Simulation summary

DFT-PBEsol gives Co2NiAg3 [P3m1] (+1% biaxial strain in the (0001) plane) (remark: doubtful) an energy relative to the unstrained structure of 2.661 meV/atom.
DFT (r2SCAN) gives Ba3SSe2 [P-3m1] (+1% biaxial strain in the (11-20) plane) an energy relative to the unstrained structure of 1.516 meV/atom and a mean in-plane normal stress in the tension-positive convention of 0.753 GPa.
MACE-MPA-0 (machine-learned potential) gives Cu5Zn4In [P4/mmm] (-0.8% uniaxial strain along [110]) an energy relative to the unstrained structure of 0.256 meV/atom and a stress along the uniaxial loading direction (positive for tension) of -0.746 GPa.
PET-OMat-S (machine-learned potential) gives Cu2CdSiTe4 [Ama2] (+4.5% shear strain between [100] and [010]) an energy relative to the unstrained structure of 2.520 meV/atom and a tangential stress of 0.619 GPa.
DFT-PBEsol predicts that elpasolite Cs2NaYBr6 [Fm-3m] (+1.6% biaxial strain in the (001) plane) has an energy relative to the unstrained structure of 1.962 meV/atom and a mean in-plane normal stress in the tension-positive convention of 0.587 GPa.
rev-vdW-DF2 gives SnGeSeTe [Pm] (-3% biaxial strain in the (001) plane) an energy relative to the unstrained structure of 10.50 meV/atom and a mean in-plane normal stress in the tension-positive convention of -1.859 GPa.
DFT-PBEsol gives Pd2In3 [P-3m1] (-2% biaxial strain in the (10-10) plane) (remark: doubtful) an energy relative to the unstrained structure of 9.558 meV/atom.
PET-OMAD-S (machine-learned potential) gives Mg2Zn4Se5Te [Cm] (+1% biaxial strain in the (100) plane) an energy relative to the unstrained structure of 1.546 meV/atom and a mean in-plane normal stress in the tension-positive convention of 0.985 GPa.
DFT-PBEsol gives a sheet of Pb2SSe (-0.8% biaxial strain in its plane) an energy relative to the unstrained structure of 1.579 meV/atom and an average in-plane stress σ_2D (+ tensile, − compressive) of -0.673 N/m.
PET-OMat-S (machine-learned potential) predicts that MgFePd6 [P4/mmm] (-1% biaxial strain in the (001) plane) has an energy relative to the unstrained structure of 1.245 meV/atom and a mean in-plane normal stress in the tension-positive convention of -1.358 GPa.
EAM (force field) predicts that Mo6Al7 [R-3m] (+2% uniaxial strain along [0001], other dimensions held) (remark: doubtful: it relaxed to a cell whose proportions differ from the given one's by over 8%) has an energy relative to the unstrained structure of 5.448 meV/atom and a stress along the uniaxial loading direction (positive for tension) of 5.385 GPa.
MACE-MPA-0 (machine-learned potential) gives InGaP2 [P3m1] (+1.5% biaxial strain in the (0001) plane) an energy relative to the unstrained structure of 4.586 meV/atom and a mean in-plane normal stress in the tension-positive convention of 2.009 GPa.
PET-MAD-S 1.6 (machine-learned potential) gives Sc2Hg3Sb4 [P-43m] (+1.2% uniaxial strain along [110]) an energy relative to the unstrained structure of 0.724 meV/atom and a stress along the uniaxial loading direction (positive for tension) of 0.562 GPa.
SevenNet-l3i5 (machine-learned potential) gives orthorhombic TaNi3 (+2% uniaxial strain along [100]) an energy relative to the unstrained structure of 2.811 meV/atom and a stress along the uniaxial loading direction (positive for tension) of 3.709 GPa.
PET-OMAD-S (machine-learned potential) predicts that Ba3Mg6Pt3Ag2Au [Fmm2] (+3% biaxial strain in the (010) plane) has an energy relative to the unstrained structure of 10.35 meV/atom and a mean in-plane normal stress in the tension-positive convention of 2.325 GPa.
PET-OMat-S (machine-learned potential) predicts that CsVAs2O7 [C2] (+1.5% biaxial strain in the (010) plane) has an energy relative to the unstrained structure of 1.430 meV/atom and a mean in-plane normal stress in the tension-positive convention of 0.749 GPa.